Computed values

compound & space group & functional & V/N [Å³/atom] \\
\hline
PdZrSrBaO6 & F-43m, #216 & LC-ωPBE & 13.1 \\